DFT results

## C12H8Ag2FeN8 (C2/c), (001) face, a half layer of Ag termination above CH, from the bulk band edges
HSE results
electron affinity (EA): 2.79 eV

## Gd2W4O15 (P-1), (001) surface, ending in 2 O over 2 W, from the bulk band edges
r²SCAN results
electron affinity (EA): 5.49 eV

## phase II CsNO3, (10-10) face, O termination above O and O, from the bulk band edges
HSE results
electron affinity (EA): 1.76 eV

## Tl2Te3 (C2/c), (001) face, Te termination above Tl, from the bulk band edges
HSE results
electron affinity (EA): 3.70 eV

## Al2Si2O7 (C2/c), (110) surface, ending in O (out of SiO) over Si (out of SiO) and O, from the bulk band edges
r²SCAN results
electron affinity (EA): 2.20 eV

## Ba2YAg5S6 (C2/m), (31-1) face, S termination above Ag, from the bulk band edges
r²SCAN results
electron affinity (EA): 3.15 eV

## huntite-type TbFe3(BO3)4, (11-23) face, O (out of BO) termination above a half layer of B, Tb, O (out of 3 O), O, O, a half layer of Fe, BO, 2 O, a half layer of O and Fe, from the bulk band edges
HSE results
remark: 4f levels left out
electron affinity (EA): 4.11 eV

## SbAsTe3 (C2/m), (001) face, As termination above Te, from the bulk band edges
r2SCAN+rVV10 results
electron affinity (EA): 4.43 eV

## Li2Ti6O13 (C2/m), (010) face, Li2Ti6O13 termination above Li2Ti6O13, from the bulk band edges
r²SCAN results
electron affinity (EA): 3.82 eV

## YInO3 (P63cm), (21-30) face, a half layer of O termination above 0.5 In (out of YInO), a half layer of O, YIn0.5O2 (out of YInO3) and YInO3, from the bulk band edges
HSE results
electron affinity (EA): 2.93 eV

## CoC8O4F4·4H2O (P-1), (1-10) face, a half layer of O termination above H, from the bulk band edges
HSE results
electron affinity (EA): 2.62 eV

## BaSbF5 (Pbcm), (010) face, 2 F termination above Sb, from the bulk band edges
HSE results
electron affinity (EA): 1.65 eV